Simulation summary

crystal, case, theory, remark, energy change on reactive adsorption of the gas-phase molecule (negative if exothermic) [eV]
InMe3 adsorbed on bare β-Si3N4(10-10), "coverage 0.76 per nm², reacted: split into InCH3 (on N) and 2 × CH3 (on Si), 2 In-C bonds opened", RPBE-D3//r²SCAN+rVV10, not checked against measurements, -6.70
BCl3 on the clean diamond(100)-(2×1) surface with symmetric dimers, "coverage 0.99 per nm², reacted: split into BCl2 (on C) and Cl (on C), 1 B-Cl bond opened", RPBE-D3//r²SCAN+rVV10, the same calculation in r2SCAN+rVV10 missed its lab check; other products may be lower, -2.45
"Hf(NEtMe)4 adsorbed on hydroxylated bixbyite In2O3(111), with 3.4 bridging OH per nm²", "coverage 0.56 per nm², reacted: HfC12H33N4 (with H from the surface, on O)", RPBE-D3//r²SCAN+rVV10, not checked against measurements; other products may be lower, -1.87
H2O2 adsorbed on the clean GaN(10-10) surface, "coverage 1.01 per nm², reacted: split into O2H (on Ga) and H (on N), 1 O-H bond opened", r²SCAN+rVV10, not checked against measurements; other products may be lower, -2.97
bare m-HfO2(001) with adsorbed MoF6, "coverage 0.95 per nm², reacted: split into MoF4 (on Hf and O) and 2 × F (on Hf), 2 Mo-F bonds opened", HSE06-D3//r²SCAN+rVV10, "not checked against measurements; the surface is metastable, as it has a lower form; other products may be lower", -5.64
CF3 on amorphous Al2O3 with 7.2 OH/nm², "coverage 0.90 per nm², reacted: split into COF2 (with O from the surface, unbound) and F (on Al), 1 C-F bond opened", RPBE-D3//r²SCAN+rVV10, "not checked against measurements; electrons probably enter the slab's conduction band, so it's sensitive to the cell and method; one small patch, and a learned potential made the glass; the surface is metastable, as it has a lower form; other products may be lower", -0.43
H2 adsorbed on bare Ni(111), "coverage 1.20 per nm², reacted: split into 2 × H (on Ni), 1 H-H bond opened", rev-vdW-DF2, the same calculation in r2SCAN+rVV10 missed its lab check; other products may be lower, -1.04
"SiMe3Cl adsorbed on AlN(0001), with three F for every four top Al atoms", "coverage 1.00 per nm², reacted: split into SiC3H9 (on F) and Cl (on Al), 1 Si-Cl bond opened", rev-vdW-DF2//r²SCAN+rVV10, not checked against measurements; the slab has an unscreened polarization field; other products may be lower, -1.78
"Ti(NMe2)4 adsorbed on Ge(100)-(2×1), with one OH and one H on each dimer, and every OH on the same side of the row", "coverage 0.78 per nm², reacted: split into TiC6H19N3O (with OH from the surface, unbound) and C2H6N (on Ge), 1 Ti-N bond opened", RPBE-D3//r²SCAN+rVV10, not checked against measurements; other products may be lower, -1.23
SiH2(NEt2)2 adsorbed on bare β-Ga2O3(010), "coverage 0.49 per nm², reacted: split into SiC8H21N2 (on Ga and O) and H (on Ga), 1 Si-H bond opened", rev-vdW-DF2//r²SCAN+rVV10, "not checked against measurements; the surface is metastable, as it has a lower form; other products may be lower", -3.39
Cl2 on clean Si0.5Ge0.5(100)-p(2×2) with buckled dimers, "coverage 0.82 per nm², reacted: split into 2 × Cl (on Si), 1 Cl-Cl bond opened", ωB97M-V//r²SCAN+rVV10, the same calculation in r2SCAN+rVV10 missed its lab check; one random arrangement of the alloy, -5.21
"Ti(NMe2)4 adsorbed on bare θ-TaN(0001), ending in Ta", "coverage 1.12 per nm², reacted: split into TiC8H23N4 (on Ta) and H (on Ta), 2 C-H bonds opened and 1 Ti-H bond formed", r²SCAN+rVV10, "this method missed its lab check; the surface is metastable, as it has a lower form; other products may be lower", -6.30
MeOH adsorbed on bare monoclinic ZrO2(001), "coverage 0.93 per nm², reacted: split into CH3O (on Zr) and H (on O), 1 O-H bond opened", RPBE-D3//r²SCAN+rVV10, "the surface is metastable, as it has a lower form; other products may be lower", -1.83
"NO on H-terminated Si(110), all top-layer Si dangling bonds capped by H", "coverage 0.80 per nm², reacted: its N on 2 Si, inserted into a surface bond, and in the surface 1 Si-Si bond opened", rev-vdW-DF2//r²SCAN+rVV10, not checked against measurements; other products may be lower, -0.81
ClF3 adsorbed on bare Pt(111), "coverage 0.94 per nm², reacted: split into FCl (on Pt) and 2 × F (on Pt), 2 Cl-F bonds opened", vdW-DF2, the same calculation in r2SCAN+rVV10 missed its lab check; other products may be lower, -3.33
MgCp2 adsorbed on bare rutile TiO2(110), "coverage 0.87 per nm², reacted: split into MgC5H5 (on O) and C5H5 (on Ti), 5 Mg-C bonds opened", r²SCAN+rVV10, not checked against measurements; depends on the slab's thickness; other products may be lower, -1.95